DFT results

According to ωB97M(2) with measured sublimation enthalpies, the reaction RuOF4(g) + 2 NH3(g) → Ru(s) + N2(g) + H2O(g) + 4 HF(g) (remark: the same calculation in ωB97M-V missed its lab check) has a reaction enthalpy at 298 K of -4.68 eV.
At the ωB97M-V with measured sublimation enthalpies level, the reaction MoO2I2(g) + 2 N2H4(g) → Mo(s) + 2 H2(g) + 2 N2(g) + 2 H2O(g) + 2 I(g) (remark: this method missed its lab check) shows a reaction enthalpy at 298 K of -0.67 eV.